First-principles data

Crystal  System  Method  Remark  Oxygen-17 quadrupolar coupling C_Q [MHz]  Quadrupolar asymmetry parameter ηQ
low-density a-InGaZnO₄ model with ρ = 5.24 g·cm⁻³  O atom (bonded to 2 Ga and 1 Zn; 3.54 Å from the defect) at an O vacancy holding one H (charge -1; as H on metal; the missing O was bonded to 1 In and 2 Zn; nearest metals Zn at 1.9 Å, In at 2.4 Å, Zn at 2.8 Å, Ga at 3.2 Å and Ga at 3.4 Å)  DFT-r2SCAN  such values missed their lab check; a learned potential made the glass; metals trap two of the electrons, and in HSE06 such forms are almost never as stable as charge +1  5.40  0.21